DFT results

With PET-OMat-S (machine-learned potential), we obtain for IrRu4Ni3 (P2/m) a volume of 12.9 Å³ per atom. Calculations on the (010) surface of La3Pt2NiZnSn2 (Amm2) (19.4 Å film) with HSEsol yield a density of states within about 0.2 eV of the Fermi level of 0.530 states/eV per atom. With LDA, we obtain for BiCs2K2SbZn (R3m) an energy of formation of -0.43 eV per atom. Calculations on the ordered Cd0.5Zn0.5S (110) surface (I-42d) (6.0 Å slab) with HSE06 yield an electron affinity of 3.50 eV. With LDA, we obtain for the neutral point defect V_{Sn} in PbSSe2Sn2 (I4/mmm) (30-atom supercell, referenced to the pure elements) (remark: doubtful: it includes the strain energy of another functional's geometry) a defect formation energy of 1.38 eV. Calculations on the point defect Ru_{Ir} in Al6IrSi2 (P31m) (1-in-6 replacement) with v2-sregTM (remark: doubtful) yield a density of states within about 0.4 eV of the Fermi level of 0.259 states/eV per atom. Calculations on the Cs2MnO4Rb (100) surface (Imm2) (6.3 Å slab) with PBEsol yield a surface energy of 0.29 J/m². With PBEsol, we obtain for MgNbCo2 (P4/mmm) a density of states within about 0.2 eV of the Fermi level of 0.825 states/eV per atom, a mean Fermi velocity of 2.439 10⁵ m/s, a spin polarisation near the Fermi level of 26.98 %, a shear modulus (Hill average) of 59.46 GPa, a Young's modulus (Hill average) of 154.1 GPa and an elastic constant C11 of 227.8 GPa. Calculations on the point defect Ge_{Ga} in GaPt2Sc2 (Immm) (1-in-6 replacement) with vdW-DF3-opt2 yield a substitution energy of 0.21 eV. Calculations on the neutral point defect V_{Hg} (next to 2 S and 2 Se) in Hg3SSeTe (Imm2) (30-atom supercell, referenced to the pure elements) with mBEEF (remark: doubtful: it includes the strain energy of another functional's geometry) yield a defect formation energy of 2.06 eV. With HSE06, we obtain for BaCd2Cs2Te4 (P-1) a calculated widest gap near the Fermi level of 2.222 eV and a calculated gap between filled and empty levels of 2.222 eV. With vdW-DF2, we obtain for Ba3LaO9Sn2 (P-3m1) a density of states within about 0.4 eV of the Fermi level of 0.723 states/eV per atom. Calculations on the point defect Fe_{Mo} (site 2 of 2) in MoN (P63/mmc) (1-in-16 replacement) with PBEsol+SOC yield a density of states within about 0.4 eV of the Fermi level of 0.423 states/eV per atom, a net spin moment of the cell of 3.539 μB, a largest spin moment on one atom of 2.899 μB and a largest orbital moment on one atom, in size of 0.042 μB. Calculations on AgPd4Sn (F-43m) with PBEsol yield a volume of 16.7 Å³ per atom. With LDA, we obtain for the Ag5Cu4 (10-10) surface (P31m) (16.5 Å slab) a work function of 4.67 eV. With SG4, we obtain for a neutral Au vacancy (site 2 of 4) in Au8Cu4Bi (C2/m) (26-atom cell, from the pure elements) (remark: doubtful: it includes the strain energy of another functional's geometry) a defect formation energy of 1.07 eV. Calculations on the Ca2InIr2Sn3 (010) surface (Cm) (4.3 Å slab) with PBEsol yield a surface energy of 1.06 J/m². With rSCAN, we obtain for the F8Zn2Zr (110) surface (C2/m) (11.2 Å slab) a calculated band gap of 5.24 eV. With r2SCAN+rVV10, we obtain for the point defect Hg_{Al} in AlCoMn2 (F-43m) (1-in-8 replacement) (remark: doubtful: the run may have ended in a false, metastable or unconverged electronic or spin state) a net spin moment of the cell of 63 μB and a largest spin moment on one atom of 3.652 μB. With PET-OMAD-S (machine-learned potential), we obtain for the point defect Sr_{Ca} in CaCuPdZn (R3m) (1-in-8 replacement) a substitution energy of 0.11 eV. With r2SCAN+D3(BJ), we obtain for the neutral point defect S_{Sn} (site 2 of 4) in S3Se2Sn4Te3 (P3m1) (36-atom supercell, referenced to the pure elements) a defect formation energy of 1.40 eV. Calculations on the (101) surface of Ti6CSb2 (Fm-3m) (14.3 Å film) with HSE06 yield a density of states within about 0.2 eV of the Fermi level of 0.570 states/eV per atom. Calculations on AuSnSrZn2 (I4mm) with PET-OMat-S (machine-learned potential) yield an energy of formation of -0.44 eV per atom. With BLYP+D3, we obtain for Cd4HgS2Se3 (Cm) (remark: doubtful: it includes the strain energy of another functional's geometry) an energy of mixing from Cd5S2Se3 and Hg5S2Se3 in the Cm structure of -1.018 meV/atom. Calculations on the Hf6InN (11-20) surface (R-3) (12.6 Å slab) with r2SCAN+SOC yield a density of states within about 0.2 eV of the Fermi level of 0.852 states/eV per atom. Calculations on the PRuSe (010) surface (P21/c) (5.9 Å slab) with PET-OMAD-S (machine-learned potential) yield a surface energy of 1.31 J/m². With rev-vdW-DF2, we obtain for Bi4Cl4S3Se (Pm) an energy of formation of -0.78 eV per atom. Calculations on CoGa2Zr (Cmcm) with MACE-MPA-0 (machine-learned potential) (remark: without LO-TO splitting) yield a top optical phonon of 219 cm⁻¹. With r²SCAN, we obtain for the AlCrF6 (11-20) surface (R-3) (7.4 Å slab) a net moment of 0.38 μB per atom. With r2SCAN+SOC, we obtain for the ordered W0.4Mo0.6 (110) surface (I4/mmm) (4.4 Å slab) a work function of 4.54 eV. Calculations on a neutral Al vacancy in SrAg2Al3 (P6/mmm) (36-atom cell, from the pure elements) with HSE06 (remark: doubtful: it includes the strain energy of another functional's geometry) yield a defect formation energy of 1.32 eV. Calculations on the Hf2In5 (100) surface (P4/mbm) (10.2 Å slab) with HSE06 yield a work function of 3.81 eV.